Simulation summary

MoSSe, free-standing 2D crystal
functional: PW91
remark: doubtful
ionization potential: 5.32 eV

BiSbTe₃, free-standing 2D crystal, uniaxial strain ε_yy = -1.5%, y in-plane and ⊥ shortest lattice vector
functional: HSE06@PBE
ionization potential: 5.20 eV

SnO2, sheet
functional: HSE03
ionization potential: 9.41 eV

ScAsSe₂Te, free-standing 2D crystal, lattice fixed to that of ScSbSe₂Te
functional: DFT-PBEsol
remark: doubtful
ionization potential: 6.38 eV

SnCdSSe, sheet, on the lattice of SnGeSSe
functional: DFT-PBE
ionization potential: 4.00 eV

CdCl₂, free-standing 2D crystal, biaxial strain ε_∥ = +0.8%
functional: LAK
ionization potential: 8.61 eV

InTe, free-standing 2D crystal, lattice fixed to that of InSe
functional: DFT-HSE06
ionization potential: 5.18 eV

Sc₂Ge₂S₅, free-standing 2D crystal
functional: DFT-PBEsol
ionization potential: 5.94 eV

CdI2, sheet, +2% biaxial strain in its plane
functional: DFT-PBE
ionization potential: 6.54 eV

SbAsN₂, free-standing 2D crystal
functional: HSE06@PBE
ionization potential: 5.45 eV

InSbTe3, sheet, -2% uniaxial strain along a shortest lattice vector
functional: DFT-PBE
remark: doubtful: the cells may differ in a second way, such as a distortion that only some of them made, so their differences needn't come from the stated change
ionization potential: 4.95 eV

ordered GeS₀.₅Se₀.₅, free-standing 2D crystal, biaxial strain ε_∥ = +1.2%
functional: DFT-PBEsol
ionization potential: 4.61 eV